gas-phase reaction Hf(iPr)(NMe2)3 → HfH(NMe2)3 + propene / r²SCAN-D4//PBE0-D3(BJ) (remark: not checked against measurements) / activation enthalpy at 298 K (one step): 127.0 kJ/mol
gas-phase reaction ZnH(nPr) → ZnH2 + propene / ωB97M-V//PBE0-D3(BJ) (remark: not checked against measurements) / activation enthalpy at 298 K (one step): 175.1 kJ/mol / Gibbs energy of activation at 298 K and 1 bar (one step): 178 kJ/mol / Gibbs energy of activation at 500 K and 1 bar (one step): 179 kJ/mol / Gibbs energy of activation at 700 K and 1 bar (one step): 180 kJ/mol
the gas-phase reaction Hf(NMe2)4 → HfH(NMe2)3 + MeN=CH2 / ωB97M(2)//PBE0-D3(BJ) (remark: not checked against measurements; the saddle lies below the separated products) / activation enthalpy at 298 K (one step): 173.3 kJ/mol
gas-phase reaction SnH3(OMe) → SnH2 + MeOH / r²SCAN-D4//PBE0-D3(BJ) (remark: not checked against measurements) / activation enthalpy at 298 K (one step): 173.2 kJ/mol